Computed values

Compound	Space group	Functional	Mean atomic volume [Å^3/atom]
Ti2TcGa	P4/mmm	r2SCAN	15.2